Formula; Space group; System; Theory; Result
tetragonal YbNiPtAs2; P4/mmm, tetragonal; superlattice period 2 + 2; GGA-PBEsol; computed energy gap 0.00 eV
monoclinic ZnRuPt3; P2/c, monoclinic; superlattice period 2 + 2; GGA-PBEsol; average volume per atom 14.5 A^3/atom